First-principles data

formula & space group & case & functional & remark & result \\
\hline
Hf₃TaTi₂N₆ & C2/m, no. 12 & biaxial ε∥ = -4.5%, (001) plane & r2SCAN meta-GGA & doubtful & total energy per atom referenced to zero strain 89.64 meV/atom \\
Mn₆SSe₄Te & P3m1, no. 156 & - & GGA-PBEsol & - & theoretical density 4.519 g/cm³; average nearest-neighbor distance 2.490 Å; length of lattice vector a 4.098 Å; unit-cell parameter c 20.34 Å; avg. NN distance at the Mn site (4 neighbors) 2.525 Å \\
Pt2Ni2GeSi & P-6m2 & - & MACE-MPA-0 (machine-learned potential) & - & formation energy -0.4 eV per atom \\
LaBiFe₂O₆ & R32, no. 155 & non-spin-polarized & WC & - & D(E) averaged from about 0.2 eV below to about 0.2 eV above EF 1.202 states/eV per atom \\